First-principles data

We ran HSE06 on r2SCAN geometries on a Zn atom (bonded to 4 O; 3.75 Å from the defect) at interstitial H (charge +1; as a hydroxyl; nearest metals Zn at 2.5 Å, Zn at 2.5 Å, In at 2.7 Å, Ga at 3.0 Å and Ga at 3.0 Å) in amorphous phase of InGaZnO4 (270 K/ps quench) (remark: such values missed their lab check; a learned potential made the glass; the sign means little, as η is near 1) and found that its ⁶⁷Zn NMR quadrupolar coupling parameter C_Q is -10.8 MHz.
When a Zn atom (bonded to 4 O; 2.78 Å from the defect) at interstitial H (charge -1; as a hydroxyl; nearest metals In at 2.5 Å, In at 2.6 Å, In at 2.7 Å, Zn at 2.8 Å and In at 2.8 Å) in a-In–Ga–Zn–O with cation ratio In:Ga:Zn = 3:1:1 is calculated with LAK on r2SCAN geometries (remark: such values missed their lab check; a learned potential made the glass; metals trap two of the electrons, and in HSE06 such forms are almost never as stable as charge +1; includes a lasting rearrangement of the glass), the ⁶⁷Zn NMR quadrupolar coupling parameter C_Q is 31.2 MHz.
When a Zn atom (bonded to 4 O; 3.95 Å from the defect) at interstitial H (charge -1; as a hydroxyl; nearest metals Ga at 2.4 Å, Zn at 2.5 Å, Zn at 2.5 Å, Zn at 2.6 Å and Zn at 3.0 Å) in amorphous Ga-Zn-O with Ga:Zn = 1:5 is calculated with r²SCAN (remark: such values missed their lab check; a learned potential made the glass; it may ionize in a larger cell; metals trap two of the electrons, and in HSE06 such forms are almost never as stable as charge +1; includes a lasting rearrangement of the glass), the ⁶⁷Zn NMR quadrupolar coupling parameter C_Q is -9.3 MHz and the EFG tensor asymmetry is 0.37.
We ran LAK on r2SCAN geometries on a Zn atom (bonded to 4 O; 2.96 Å from the defect) at interstitial H (charge -1; as a hydroxyl; nearest metals Ga at 2.4 Å, Zn at 2.6 Å, In at 2.7 Å, In at 2.7 Å and Zn at 3.0 Å) in a-In–Ga–Zn–O with cation ratio In:Ga:Zn = 1:3:6 (remark: such values missed their lab check; a learned potential made the glass; metals trap two of the electrons, and in HSE06 such forms are almost never as stable as charge +1) and found that its ⁶⁷Zn NMR quadrupolar coupling parameter C_Q is -21.8 MHz.
When a Zn atom (bonded to 4 O at 1.99 to 2.10 Å) in amorphous In-Zn-O with In:Zn = 1:3 (defect-free, melt-quenched sample 4) is calculated with r²SCAN (remark: such values missed their lab check; a learned potential made the glass), the ⁶⁷Zn NMR quadrupolar coupling parameter C_Q is 20.1 MHz and the EFG tensor asymmetry is 0.40.
We ran LAK on r2SCAN geometries on a Zn atom (neighbours O at 1.94, 1.97 and 2.03 Å; H at 1.67 Å; nearest metal Zn at 2.78 Å; 1.67 Å from the defect) at an O vacancy holding two H (charge +2; as one H on metal and a hydroxyl; the missing O was bonded to 4 Zn; nearest metals Zn at 2.0 Å, Zn at 2.3 Å, Zn at 2.3 Å, Zn at 2.3 Å and Zn at 3.5 Å) in a-In–Ga–Zn–O with cation ratio In:Ga:Zn = 1:1:4 (remark: such values missed their lab check; a learned potential made the glass; the sign means little, as η is near 1) and found that its ⁶⁷Zn NMR quadrupolar coupling parameter C_Q is 15.7 MHz and its EFG tensor asymmetry is 0.85.
We ran LAK on r2SCAN geometries on a Zn atom (bonded to 4 O at 1.94 to 2.00 Å) in a-In–Ga–Zn–O with cation ratio In:Ga:Zn = 2:1:3 (defect-free, melt-quenched sample 1) (remark: such values missed their lab check; a learned potential made the glass) and found that its ⁶⁷Zn NMR quadrupolar coupling parameter C_Q is 21.4 MHz.
We ran r²SCAN on a Zn atom (bonded to 4 O; 2.31 Å from the defect) at an O vacancy (charge 0; the missing O was bonded to 1 In and 4 Zn; nearest metals Zn at 1.7 Å, Zn at 1.7 Å, In at 2.3 Å, Zn at 2.3 Å and Zn at 2.4 Å) in amorphous In-Zn-O with In:Zn = 1:5 (remark: such values missed their lab check; a learned potential made the glass; it may ionize in a larger cell) and found that its ⁶⁷Zn NMR quadrupolar coupling parameter C_Q is 20.1 MHz and its EFG tensor asymmetry is 0.48.